orthorhombic MgSiN<sub>2</sub>, iron-on-magnesium substitution (Fe<sub>Mg</sub>), in the growth limit that most favours this defect by r²SCAN with HSE06 band edges => formation energy E<sub>f</sub> of the defect with charge +2 for a Fermi level at the top of the valence band -0.99 eV, formation energy E<sub>f</sub> of the defect with charge +1 for a Fermi level at the top of the valence band -1.14 eV, formation energy E<sub>f</sub> of the defect with charge 0 for a Fermi level at the top of the valence band 0.94 eV, formation energy E<sub>f</sub> of the defect with charge -1 for a Fermi level at the top of the valence band 5.25 eV, formation energy E<sub>f</sub> of the defect with charge -2 for a Fermi level at the top of the valence band 11.20 eV
Au(SeO<sub>3</sub>)Cl (P-1, #2) by r²SCAN+rVV10 => monolayer electron affinity 5.44 eV, layer thickness between outermost atomic planes 3.41 Å, stacking period per layer in the parent crystal 4.16 Å, shortest interatomic distance between layers 2.78 Å
SrMg (Pm-3m), (100) surface, ending in Mg over Sr and, on the other side, ending in Sr over Mg by r2SCAN meta-GGA => avg. surface energy γ<sub>s</sub> 0.62 J m⁻², tensile surface stress averaged over both faces and all in-plane directions 0.5 N/m
InN by r2SCAN meta-GGA => energy above the ground-state hull 0.0 meV per atom, E<sub>coh</sub> 3.69 eV atom⁻¹, density 6.86 g/cm^3 [observed: cohesive energy 3.98 eV per atom (wurtzite), density 6810 kg/m³ (wurtzite, 300 K)]
Cd<sub>0.75</sub>Pb<sub>0.25</sub>S (P6<sub>3</sub>mc, #186), random-alloy phase by r²SCAN+rVV10 (remark: The cell didn't keep the structure that is given, since its atoms moved up to 1.5 Å from their sites, so its values are those of a distorted form) => volume per atom 26.4 Å³/atom
(Mg<sub>0.9285</sub>Pd<sub>0.0715</sub>)<sub>2</sub>Si (Fm-3m, #225), random-alloy phase by r2SCAN meta-GGA => alloy formation energy relative to the end members 45.2 meV per atom, interaction parameter Ω 1.022 eV per shared site, net spin magnetic moment per atom 0.00 Bohr magnetons per atom, density 2.36 g/cm^3, deviation from Vegard's law, (V − V<sub>Vegard</sub>)/V<sub>Vegard</sub> -0.2 %
Co(VO)<sub>2</sub>(PO<sub>4</sub>)<sub>2</sub> (P2<sub>1</sub>/c, #14), (10-1)-oriented surface, V-terminated, with 2 O beneath, from the bulk band edges by r²SCAN+U => electron affinity (EA) 4.23 eV
NbIrGe (Pnma, #62), (100)-oriented surface, Nb-terminated, with Ir beneath by r2SCAN meta-GGA => surface relaxation Δz of the outer Nb atoms (relative to the slab center, outward positive) -0.58 Å
beta-Ga<sub>2</sub>O<sub>3</sub>, sulfur–titanium defect pair (S<sub>O</sub>–Ti<sub>Ga</sub>) by r2SCAN meta-GGA => charge-state transition level (+3/+1) referenced to the VBM 0.38 eV, charge-state transition level (+1/0) referenced to the VBM 2.84 eV
(Ta<sub>0.75</sub>Cr<sub>0.25</sub>)<sub>2</sub>AlC (P6<sub>3</sub>/mmc, #194), random-alloy phase by r2SCAN meta-GGA => alloy formation energy relative to the end members 39.2 meV per atom, interaction parameter Ω 0.418 eV per shared site, density 10.14 g/cm^3, deviation from Vegard's law, (V − V<sub>Vegard</sub>)/V<sub>Vegard</sub> 2.3 %
tetragonal perovskite BaTiO<sub>3</sub>, copper-on-titanium substitution (Cu<sub>Ti</sub>) by r²SCAN with HSE06 band edges (remark: further charges may be stable; By its imaginary polar vibration the perfect crystal would distort at 0 K, and these numbers are for the undistorted form) => charge-state transition level (-1/-2) referenced to the VBM 1.18 eV, charge-state transition level (-1/-2) under the CBM 2.14 eV, charge-state transition level (-2/-3) referenced to the VBM 2.59 eV, charge-state transition level (-2/-3) under the CBM 0.72 eV
hexagonal Ta<sub>2</sub>N (P-31m, #162), (11-21)-oriented surface, terminated by 3 Ta, with 2 N beneath and, on the other side, N-terminated, with 3 Ta beneath by r2SCAN meta-GGA => avg. surface energy γ<sub>s</sub> 2.47 J m⁻², tensile surface stress averaged over both faces and all in-plane directions 2.7 N/m